Simulation summary

| compound | symmetry | case | functional | result |
|---|---|---|---|---|
| UPt | Cmcm | (001) surface, 7.9 Å film | BEEF-vdW | density of states N(E) averaged over approximately EF ± 0.2 eV 2.303 states/eV per atom; spin polarization near EF 43.35 %; highest spin magnetic moment among all atomic sites 2.320 μB |
| NiNbAs | - | (100)-oriented film, roughly 9 Å in thickness, outermost As sites occupied by Ge | MS1 | density of states N(E) averaged over approximately EF ± 0.2 eV 0.527 states/eV per atom |
| ZrB12 (zirconium dodecaboride) | Fm-3m, no. 225 | (001) surface plane, 3.7 Å thick film | r2SCAN meta-GGA | density of states N(E) averaged over approximately EF ± 0.2 eV 0.464 states/eV per atom |
| WNb2TaC4 | R3m, no. 160 | - | HSEsol | density of states N(E) averaged over approximately EF ± 0.2 eV 0.291 states/eV per atom |
| Hf2GaN | R-3m | (11-20) surface, 7.9 Å film | BLYP | density of states N(E) averaged over approximately EF ± 0.2 eV 0.524 states/eV per atom |
| Pt6Rh2Ru(010) surface | C2/m, no. 12 | 3.9 Å thick film | optPBE-vdW | density of states N(E) averaged over approximately EF ± 0.2 eV 1.728 states/eV per atom |
| NiPt2Fe(100) surface | I-4m2, no. 119 | 3.7 Å thick film | HSE06 hybrid DFT | density of states N(E) averaged over approximately EF ± 0.2 eV 0.370 states/eV per atom; highest spin magnetic moment among all atomic sites 3.543 μB |
| IrPd5 | P-6m2 | (11-20) surface, 6.8 Å film | DFT (PBEsol) | density of states N(E) averaged over approximately EF ± 0.2 eV 1.930 states/eV per atom |